Task: estimate the HISS result for the (11-20) surface of HfAuZn4 intermetallic (P6/mmm) (thickness t = 6.4 Å).
Answer: calculated VBM–CBM gap 0.0 eV

Q: What does HSE06 give for plutonium cobalt carbide (PuCoC2) (Amm2)?
A: The calculated VBM–CBM gap is 0.0 eV.

Task: estimate the PBEsol result for ordered In0.5Ga0.5As (P4/mmm).
Answer: calculated VBM–CBM gap 0.0 eV
In the lab, In0.5Ga0.5As (alloy, F-43m) shows a band gap of 0.81 eV.

Task: estimate the v2-sregTM result for a (110)-oriented film of Sc2NiGa intermetallic (~9 Å thick, indexed on the ordered crystal's axes).
Answer: calculated VBM–CBM gap 0.0 eV

Task: estimate the HSE06 result for a (10-10)-oriented film of CaMgAu2 intermetallic (about 9 Å thick, orientation given in the ordered crystal's axes, with copper in place of the outermost gold).
Answer: calculated VBM–CBM gap 0.0 eV

Task: estimate the HSE06 result for the (110) surface of IrCoGe2 (Fm-3m) (6.3 Å film).
Answer: calculated VBM–CBM gap 0.0 eV

Task: estimate the HISS result for the (100) surface of CuGdOSe (P4/nmm) (thickness t = 7.8 Å).
Answer: calculated VBM–CBM gap 2.3 eV

Q: What does r2SCAN give for the (100) surface of YTi2Co2 intermetallic (I4/mmm) (thickness t = 4.1 Å)?
A: The calculated VBM–CBM gap is 0.0 eV.